Computed values

With HSEsol, we obtain for hexagonal Mo<sub>4</sub>Al<sub>3</sub> (space group P6/mmm, hexagonal) a density of states within about 0.2 eV of the Fermi energy of 0.466 states/eV per atom.
With r2SCAN meta-GGA, we obtain for tetragonal Ba<sub>2</sub>Sb (space group I4/mmm, tetragonal) (ε_[110] = -1.5%, uniaxial) (remark: doubtful) a density of states within about 0.2 eV of the Fermi energy of 0.461 states/eV per atom.